Simulation summary

transition-state theory on ωB97M-V//r2SCAN+rVV10 predicts that the reaction O-H* + Hf(NEtMe)4 → O-Hf(NEtMe)3* + HNEtMe (Hf(NEtMe)4 = tetrakis(ethylmethylamido)hafnium) at a full inhibitor layer of bis(dimethylamino)dimethylsilane (bound by SiMe2(NMe2)2 + H* → SiC4H12N* + C2H7N; 2.1 per nm²) on amorphous SiO2 film surface with an areal OH density of 4.1/nm² (A = 1.45 nm², P = 10 Pa) (remark: not checked against measurements; from a constrained structure, not a true saddle; one patch of a glass that a learned potential made; the slab has a lower form; with estimated vibrations) has an Arrhenius activation energy of the reaction from the adsorbed state at 250 °C of 0.68 eV, a base-10 logarithm of the unimolecular rate constant from the adsorbed state in s⁻¹ at 250 °C of 2.1, a log10 of the rate constant of the reverse reaction in s⁻¹ at 250 °C of 0.1 and a log10 of the probability of reaction per gas-surface collision at 250 °C of -10.8. transition-state theory on rev-vdW-DF2//r2SCAN+rVV10 predicts that the reaction Hf(NEtMe)4 → C12H31HfN4* + H* (by C-H scission; Hf(NEtMe)4 = tetrakis(ethylmethylamido)hafnium) at a full inhibitor layer of bis(dimethylamino)dimethylsilane (bound by SiMe2(NMe2)2 → SiC6H17N2* + ½ H2; 1.9 per nm²), less one molecule per cell, on clean Ru(0001) surface (A = 1.57 nm², P = 10 Pa) (remark: not checked against measurements; with estimated vibrations) has an Arrhenius activation energy of the reaction from the adsorbed state at 250 °C of 0.62 eV, a base-10 logarithm of the unimolecular rate constant from the adsorbed state in s⁻¹ at 250 °C of 3.7, a log10 of the rate constant of the reverse reaction in s⁻¹ at 250 °C of 5.9 and a log10 of the probability of reaction per gas-surface collision at 250 °C of -6.4. transition-state theory on optB88-vdW//r2SCAN+rVV10 predicts that the reaction Hf(NEtMe)4 → C12H31HfN4* + H* (by C-H scission; Hf(NEtMe)4 = tetrakis(ethylmethylamido)hafnium) at a full inhibitor layer of butanal (bound by butanal → C4H7O* + ½ H2; 4.0 per nm²), less one molecule per cell, on clean W(110) surface (A = 1.48 nm², P = 10 Pa) (remark: not checked against measurements; with estimated vibrations) has an Arrhenius activation energy of the reaction from the adsorbed state at 250 °C of 0.68 eV, a base-10 logarithm of the unimolecular rate constant from the adsorbed state in s⁻¹ at 250 °C of 2.8 and a log10 of the probability of reaction per gas-surface collision at 250 °C of -5.7. transition-state theory on HSE06-D3(BJ)//r2SCAN+rVV10 gives the reaction O-H* + WCl5 → O-WCl4* + HCl at a full inhibitor layer of acetic acid (bound by AcOH + OH* → C2H3O2* + H2O; 5.4 per nm²), less one molecule per cell, on amorphous Al2O3 film surface with an areal OH density of 7.2/nm² (A = 1.11 nm², P = 10 Pa) (remark: not checked against measurements; from a constrained structure, not a true saddle; one patch of a glass that a learned potential made; the reference layer relaxed to a lower form; the slab has a lower form; with estimated vibrations) an Arrhenius activation energy of the reaction from the adsorbed state at 400 °C of 3.11 eV, a base-10 logarithm of the unimolecular rate constant from the adsorbed state in s⁻¹ at 400 °C of -9.4 and a log10 of the probability of reaction per gas-surface collision at 400 °C of -15.8. transition-state theory on optB88-vdW//r2SCAN+rVV10 gives the reaction O-H* + Ru(tmm)(CO)3 → O-Ru(CO)3(tmm·H)* (Ru(tmm)(CO)3 = tricarbonyl(trimethylenemethane)ruthenium) at a full inhibitor layer of bis(dimethylamino)dimethylsilane (bound by SiMe2(NMe2)2 + H* → SiC4H12N* + C2H7N; 2.0 per nm²), less one molecule per cell, on β-Si3N4(0001) with 6.0 OH/nm² and 6.0 NH/nm² (A = 1.50 nm², P = 10 Pa) (remark: not checked against measurements; the slab has a lower form; with estimated vibrations) an Arrhenius activation energy of the reaction from the adsorbed state at 250 °C of 1.31 eV, a base-10 logarithm of the unimolecular rate constant from the adsorbed state in s⁻¹ at 250 °C of -0.2, a log10 of the rate constant of the reverse reaction in s⁻¹ at 250 °C of 2.6 and a log₁₀ of the forward reaction rate per surface site (s⁻¹) at 250 °C, back reaction ignored of -5.8. transition-state theory on r2SCAN+rVV10 gives the reaction O-H* + HfCp(NMe2)3 → O-Hf(C5H5)(NMe2)2* + HNMe2 (HfCp(NMe2)3 = (cyclopentadienyl)tris(dimethylamido)hafnium) at a full inhibitor layer of butyl(dimethylamino)dimethylsilane (bound by SiMe2(nBu)(NMe2) + H* → SiC6H15* + C2H7N; 2.5 per nm²), less one molecule per cell, on amorphous HfO2 film surface with an areal OH density of 6.7/nm² (A = 1.19 nm², P = 10 Pa) (remark: not checked against measurements; one patch of a glass that a learned potential made; with estimated vibrations) an Arrhenius activation energy of the reaction from the adsorbed state at 250 °C of 0.90 eV, a log10 of the pre-exponential factor for the reaction from the adsorbed state in s⁻¹ at 250 °C of 9.4, a base-10 logarithm of the unimolecular rate constant from the adsorbed state in s⁻¹ at 250 °C of 0.7, a log10 of the rate constant of the reverse reaction in s⁻¹ at 250 °C of 8.4 and a log10 of the probability of reaction per gas-surface collision at 250 °C of -10.3.